α-cristobalite SiO2(101) surface with 4.9 single silanol groups per nm², band of the symmetric Hf-O stretch of O bonded to C and Hf (mixed with the O-C stretch of CH3 bonded to O; one mode per cell) at the reacting site before the step O-Hf(OMe)3* + H2O → O-Hf(OH)(OMe)2* + MeOH (earlier: Hf(OMe)4 monomer binds at O-H and loses OMe as MeOH), slab model with a cell area of 1.6 nm²; GGA-PBEsol (remark: such values missed their lab check in r2SCAN+rVV10; less sure, as it couples to atoms that were held); band position (harmonic approximation): 500 cm^-1